Calculated properties

compound & case & theory & remark & segregation energy relative to a substitutional site in bulk W (negative = favorable segregation) [eV] \\
\hline
Si at the W Σ3 (111) symmetric tilt GB with [11̄0] tilt axis (bcc) & substituting for W 2.9 Å from the boundary plane, one solute atom per 0.70 nm² & DFT-r2SCAN & this method missed its lab check & -0.01 \\